Calculated properties

CuInTe2 (Pmn21) by SCAN => structural energy difference relative to the I-42d form 49.66 meV atom⁻¹
AsPTe3 (C2/m) by rVV10 => volume 28.5 Å^3/atom
Fe7Pd (Pmmm) by vdW-DF-C09 => electronic density of states near the Fermi level (within about 0.2 eV) 1.007 states/eV per atom, spin polarisation near the Fermi level -12.39 %, maximum local spin moment 2.712 μ_B
Ca2GeS4 (P21/m), +2.4% uniaxial strain along [001], other dimensions held by DFT (PBEsol) => E<sub>strained</sub> − E<sub>unstrained</sub> 2.839 meV atom⁻¹, uniaxial tensile stress (negative in compression) 1.868 GPa
NbHfSrNaO<sub>6</sub> (F-43m), +3% biaxial strain in (001), no Poisson relaxation by DFT (PBEsol) => m<sub>e</sub>* 0.51 m_e
ZnPbSe<sub>2</sub> (P4/mmm) by N12-SX => electronic density of states near the Fermi level (within about 0.2 eV) 0.152 states/eV per atom, average Fermi velocity 8.450 10⁵ m/s
orthorhombic Ni<sub>3</sub>Ta by DFT (r2SCAN) => electronic density of states near the Fermi level (within about 0.2 eV) 0.591 states/eV per atom, Hill-averaged shear modulus G<sub>H</sub> 91.17 GPa, E<sub>VRH</sub> 243.2 GPa, ν<sub>H</sub> 0.334, v<sub>L</sub> (polycrystal) 5.438 km s⁻¹, aggregate shear-wave velocity V<sub>S</sub> 2.716 km s⁻¹
ZrSi<sub>5</sub>CGe<sub>5</sub> (P3m1) by hybrid DFT (HSE06) => electronic density of states near the Fermi level (within about 0.4 eV) 0.264 states/eV per atom